{"compound": "Si", "system": "Sn_Si–Zn_Si center, total magnetic moment 0 μB for q = 0 and 1 μB for q = -1", "method": "DD-r²SCAN", "remark": "such barriers missed their lab check, and real ones can be far lower", "Marcus barrier for conduction-band electron capture by the 0 charge state [eV]": 1.16, "Marcus activation energy for hole capture by the defect in charge state -1 [eV]": 0.28}
{"compound": "bixbyite Y₂O₃", "system": "Ti_Y defect, yttrium site having 6 oxygen neighbours, mean distance 2.28 Å, excess of spin-up over spin-down worth 1 μB at charge +2 and 0 μB at charge +1, charge +1 relaxed to a metastable form", "method": "HISS", "remark": "from an extrapolated curve; such barriers missed their lab check, and real ones can be far lower", "Marcus barrier for conduction-band electron capture by the +2 charge state [eV]": 2.43}